{"compound": "amorphous InGaZnO_x (In/Ga/Zn molar ratio 1/1/4)", "system": "O atom (bonded to 1 In and 3 Zn; 2.93 Å from the defect) at an O vacancy holding one H (charge +1; as H on metal; the missing O was bonded to 4 Zn; nearest metals Zn at 2.1 Å, Zn at 2.3 Å, Zn at 2.4 Å, Zn at 2.6 Å and Zn at 3.3 Å)", "method": "LAK on r2SCAN geometries", "remark": "such values missed their lab check; a learned potential made the glass; includes a lasting rearrangement of the glass; the sign means little, as η is near 1", "¹⁷O quadrupole coupling constant (C_Q) [MHz]": -1.42}
{"compound": "amorphous InGaZnO_x (In/Ga/Zn molar ratio 1/3/2)", "system": "O atom (bonded to 2 Ga and 1 Zn at 1.85 to 1.96 Å), defect-free, melt-quenched sample 3", "method": "LAK on r2SCAN geometries", "remark": "such values missed their lab check; a learned potential made the glass", "¹⁷O quadrupole coupling constant (C_Q) [MHz]": 3.55}